Computed values

| formula | symmetry | method | E_form [eV atom⁻¹] |
|---|---|---|---|
| Na12In2CuAgO8 | Amm2, no. 38 | PBE | -1.0 |